First-principles data

crystal	space group	case	functional	remark	result
rock-salt SnSe	No. 225	(110) surface, 10.5 Å film	PBEsol	-	surface energy 0.45 J/m2
Ag<sub>3</sub>PtF<sub>7</sub>	No. 8	Pt<sub>Ag</sub><sup>×</sup> center (8-fold site), 33-atom cell, from the pure elements	r²SCAN	doubtful: it includes the strain energy of another functional's geometry	formation energy 2.77 eV
Ta2Mo2C3	C2/m	-	r2SCAN+D3(BJ)	-	formation energy -0.46 eV/atom
Ta<sub>2</sub>CrC<sub>3</sub>	No. 164	Cr<sub>Ta</sub><sup>×</sup> center (site 1 of 3), 48-atom cell, from the pure elements	OFR2	doubtful: it includes the strain energy of another functional's geometry	formation energy 1.81 eV
ScPdAuAg	No. 119	-	r2SCAN+D3(BJ)	-	density of states within about 0.2 eV of the Fermi level 0.379 states/eV per atom; mean Fermi velocity 5.281 10⁵ m/s
CsCNSe	No. 62	(010) surface, 9.5 Å film	HSE06	-	calculated smallest direct gap 4.694 eV
Pt<sub>3</sub>SeTe<sub>5</sub>	No. 157	(10-10) surface, 6.0 Å film	PBEsol	-	work function 5.04 eV
CaZnSi	P63/mmc	neutral Si vacancy, 24-atom cell, from the pure elements	PET-OMAD-S (machine-learned potential)	-	formation energy 1.97 eV